DFT results

We ran rev-vdW-DF2 on the F-transfer step from adsorbed CF3C(O)2CHC(CF3)O to the Cu(111) surface, CF3C(O)2CHC(CF3)O* → CF2C(O)CHC(CF3)(O)O* + F* and found that its C-F bond length in the transition state (breaking bond) is 2.25 Å, its imaginary frequency of the transition state (magnitude, rigid slab) is 90 cm-1, its Q_ads^TS (Bader, net) is -2.03 e and its E_ZPE(TS) − E_ZPE(IS) is -0.07 eV. When the F-transfer step from adsorbed CF3 to the Rh(211) surface, CF3* → CF2* + F* is calculated with rev-vdW-DF2, the C-F bond length in the transition state (breaking bond) is 1.90 Å, the imaginary frequency of the transition state (magnitude, rigid slab) is 276 cm-1, the Q_ads^TS (Bader, net) is -0.49 e and the E_ZPE(TS) − E_ZPE(IS) is -0.03 eV.